crystal, symmetry, system, functional, result, observed
SnGe3Se3Te, Amm2, +2% biaxial strain in the (100) plane, PBEsol, reflectance at 589 nm 70.60 %; refractive index at 589 nm 4.137; extinction coefficient at 589 nm 5.468; refractive index at 193 nm 1.155; extinction coefficient at 193 nm 2.012, -
In2AlBAs4, Amm2, -, PBEsol, reflectance at 589 nm 37.49 %; refractive index at 589 nm 3.902; extinction coefficient at 589 nm 0.969; refractive index at 193 nm 1.129; extinction coefficient at 193 nm 2.440, -
Nb4AlGa, Cmmm, -, PBEsol, reflectance at 589 nm 55.91 %; refractive index at 589 nm 3.845; extinction coefficient at 589 nm 3.378; refractive index at 193 nm 1.357; extinction coefficient at 193 nm 2.637, -
Al2SiO5, Pnnm, external pressure of 16 GPa, G0W0+BSE, reflectance at 589 nm 5.987 %; refractive index at 589 nm 1.648; refractive index at 193 nm 1.798; extinction coefficient at 193 nm 0.000, "Al2SiO5 (andalusite, Pnnm) at ambient pressure: refractive index 1.64 (at 589 nm)"
titanium(IV) sulfide, P6_3/mmc, -, LDA, reflectance at 589 nm 27.40 %; refractive index at 589 nm 2.891; extinction coefficient at 589 nm 0.888; refractive index at 193 nm 1.374; extinction coefficient at 193 nm 1.817, "TiS2 (P-3m1): refractive index 3.79 (at 589 nm, only one index listed)"
YFO, R-3c, -, r2SCAN, reflectance at 589 nm 20.41 %; refractive index at 589 nm 2.644; extinction coefficient at 589 nm 0.096; refractive index at 193 nm 2.310; extinction coefficient at 193 nm 0.515, -
VPt, Pm-3m, on the lattice of TiPt, WC, reflectance at 589 nm 51.19 %; refractive index at 589 nm 1.597; extinction coefficient at 589 nm 2.518; refractive index at 193 nm 1.572; extinction coefficient at 193 nm 1.919, -
A7 elemental phosphorus, -, -1% (0001) biaxial strain, LDA, reflectance at 589 nm 62.22 %; refractive index at 589 nm 4.624; extinction coefficient at 589 nm 4.162; refractive index at 193 nm 1.010; extinction coefficient at 193 nm 3.154, "unstrained P (yellow, I-43m): refractive index 2.1168"
AgCu2AsSe4, P-42m, -, PBEsol, reflectance at 589 nm 50.94 %; refractive index at 589 nm 2.999; extinction coefficient at 589 nm 2.909; refractive index at 193 nm 1.675; extinction coefficient at 193 nm 2.164, -
Au6Al, R-3, at 15 GPa, r2SCAN, reflectance at 589 nm 78.65 %; extinction coefficient at 589 nm 3.604; refractive index at 193 nm 1.698; extinction coefficient at 193 nm 1.433, -
Mo7Pt, P4/mmm, -, PBEsol, reflectance at 589 nm 64.09 %; refractive index at 589 nm 3.605; extinction coefficient at 589 nm 4.354; refractive index at 193 nm 0.944; extinction coefficient at 193 nm 3.043, -
VTi2Si3C6, P3m1, -2% uniaxial strain along [11-20], PBEsol, reflectance at 589 nm 42.13 %; refractive index at 589 nm 4.141; extinction coefficient at 589 nm 1.482; refractive index at 193 nm 1.929; extinction coefficient at 193 nm 1.663, -
NiSn2P3, Cm, -, r2SCAN, reflectance at 589 nm 41.55 %; refractive index at 589 nm 3.457; extinction coefficient at 589 nm 1.948; refractive index at 193 nm 1.264; extinction coefficient at 193 nm 2.320, -
AlBPSb, Pm, -3% biaxial strain in the (001) plane, PBEsol+D3(BJ), reflectance at 589 nm 36.49 %; refractive index at 589 nm 3.901; extinction coefficient at 589 nm 0.742; refractive index at 193 nm 1.262; extinction coefficient at 193 nm 2.764, -
La5CoSn, P4/mmm, -2.4% (001) biaxial strain, PBEsol, reflectance at 589 nm 62.68 %; refractive index at 589 nm 2.830; extinction coefficient at 589 nm 3.958; refractive index at 193 nm 0.823; extinction coefficient at 193 nm 2.115, -
diamond cubic elemental silicon, -, -, HSE06+BSE, reflectance at 589 nm 36.89 %; refractive index at 589 nm 4.094, refractive index 3.42 (mid-infrared)
bcc chromium metal, -, "ε_biax = +1% in the (001) plane, all other strains zero", OFR2, reflectance at 589 nm 64.33 %; refractive index at 589 nm 4.791; extinction coefficient at 589 nm 4.494; refractive index at 193 nm 0.734; extinction coefficient at 193 nm 1.903, unstrained Cr (Im-3m): refractive index 3.2 (at 633 nm)
CaAgTe2, P4/mmm, -, WC, reflectance at 589 nm 21.06 %; refractive index at 589 nm 2.365; extinction coefficient at 589 nm 0.812; refractive index at 193 nm 1.404; extinction coefficient at 193 nm 1.833, -
WPt3, P6_3/mmc, -, r2SCAN, reflectance at 589 nm 58.98 %; refractive index at 589 nm 4.152; extinction coefficient at 589 nm 3.734; refractive index at 193 nm 1.406; extinction coefficient at 193 nm 2.152, -
Y2Zn17, R-3m, -1.2% (0001) biaxial strain, r2SCAN, reflectance at 589 nm 57.31 %; refractive index at 589 nm 3.756; extinction coefficient at 589 nm 3.546; refractive index at 193 nm 0.515; extinction coefficient at 193 nm 2.232, -
ZnLa2C2, I4/mmm, -, OFR2, reflectance at 589 nm 50.68 %; refractive index at 589 nm 3.156; extinction coefficient at 589 nm 2.885; refractive index at 193 nm 1.883; extinction coefficient at 193 nm 1.478, -
Zr2S2SeTe, P2_1/m, -, BEEF-vdW, reflectance at 589 nm 42.86 %; refractive index at 589 nm 2.708; extinction coefficient at 589 nm 2.282; refractive index at 193 nm 1.515; extinction coefficient at 193 nm 1.802, -
Ta7Ni, I4/mmm, -, r2SCAN, reflectance at 589 nm 63.16 %; refractive index at 193 nm 1.669; extinction coefficient at 193 nm 2.998, -
SnBiTe3, P21/m, -, PBEsol, reflectance at 589 nm 59.33 %; refractive index at 589 nm 5.230; extinction coefficient at 589 nm 3.553; refractive index at 193 nm 0.793; extinction coefficient at 193 nm 1.895, -